Computed values

Crystal  Space group  Method  Result
Ba2La2AsP  Imma  DFT (r2SCAN)  lowest optical-branch frequency at the BZ center (negative for an imaginary mode) -56.19 cm^-1
YNi2Si2  I4/mmm, No. 139  hybrid DFT (HSE06)  lowest optical-branch frequency at the BZ center (negative for an imaginary mode) 136.1 cm^-1
Pt2AuZn3  P4/mmm, No. 123  DFT (PBEsol)  lowest optical-branch frequency at the BZ center (negative for an imaginary mode) 47.47 cm^-1; ab-plane electron-phonon resistivity at 300 K 7.297 μΩ·cm; c-axis resistivity due to electron-phonon scattering at 300 K 5.447 μΩ·cm; λe-ph 0.309; average distance an electron travels between collisions at 300 K 22.07 nm
V7Mo  I4/mmm, No. 139  DFT (r2SCAN)  lowest optical-branch frequency at the BZ center (negative for an imaginary mode) 146.8 cm^-1
Mg2CdZn2S5  I-4m2, No. 119  DFT (LDA)  lowest optical-branch frequency at the BZ center (negative for an imaginary mode) 41.37 cm^-1
RbAlSi  P-6m2, No. 187  hybrid DFT (HSE06)  lowest optical-branch frequency at the BZ center (negative for an imaginary mode) 79.22 cm^-1
CsLiCdS2  P3m1  PET-MAD-S 1.6 (machine-learned potential)  lowest optical-branch frequency at the BZ center (negative for an imaginary mode) 56.24 cm^-1; Tr(κL)/3 at 300 K 1.944 W/(m·K); 300 K lattice thermal conductivity (LTC) transverse to the c axis 1.978 W/(m·K); κL along the c axis at 300 K 1.875 W/(m·K); average κL at 300 K (isotopically pure) 1.950 W/(m·K)
Zr2VGa3  R-3m, No. 166  DFT (r2SCAN)  lowest optical-branch frequency at the BZ center (negative for an imaginary mode) 99.73 cm^-1